Formula & Space group & Functional & Remark & Electron effective mass m* [m_e] \\
\hline
MgBeSe2 & I-42d, no. 122 & HLE17 & - & 0.25 \\
TiSe2Br2 & C2/m, no. 12 & rVV10 & - & 1.09 \\
Pb4MgS4Se & C2/m, no. 12 & r2SCAN+rVV10 & - & 0.23 \\
MgPb4S3Se2 & I4mm, no. 107 & r²SCAN & - & 0.28 \\
NbTaGa2O8 & Cm, no. 8 & r²SCAN & doubtful & 1.80 \\
Zn2GeSiP4 & I-42m & GGA-PBEsol & - & 0.19 \\
Bi2CdCaK2 & P-4m2, no. 115 & r²SCAN & - & 0.08 \\
BaPtTeO6 & P312 & r2SCAN+D3(BJ) & - & 1.45 \\
BeZnSi2Sb4 & I-4 & r²SCAN & - & 0.35 \\
CsClF & I4/mmm, no. 139 & TPSS & - & 2.65 \\
NbTaSrCaBa2O9 & P3m1, no. 156 & r2SCAN+D3(BJ) & - & 0.95 \\
In3ZnPTe4 & P1, no. 1 & r²SCAN & - & 0.11 \\